Simulation summary

- SnGeSe4 in P2/m, sheet, 2 layers: r²SCAN+D3(BJ) valence band maximum below the vacuum level 6.0 eV
- Bi$_3$InSb$_2$Te$_9$, freestanding sheet: r²SCAN+rVV10 (remark: doubtful) valence band maximum below the vacuum level 5.4 eV
- MgAuBiTe$_3$ (110) in P2$_1$/m, no. 11, 7.8 Å film: TM valence band maximum below the vacuum level 4.9 eV
- Rb$_2$Hg$_2$SnI$_4$ (101) in I4/mmm, no. 139, 6.3 Å film: r2SCAN valence band maximum below the vacuum level 4.7 eV
- lithium superoxide (LiO$_2$) in Pbca, no. 61, (001) surface, 11.0 Å film: vdW-DF-cx valence band maximum below the vacuum level 5.0 eV
- Li2SnF6 in P42/mnm, (001) surface, 18.4 Å film: HSE06 valence band maximum below the vacuum level 10.4 eV
- FrRhF$_6$ (11$\bar{2}$0) in R$\bar{3}$, no. 148, 12.0 Å film: HSE06 (remark: doubtful: the cell isn't fully relaxed) valence band maximum below the vacuum level 9.0 eV
- KTlO2 in R-3m, (11-20) surface, 3.4 Å film: LAK valence band maximum below the vacuum level 4.7 eV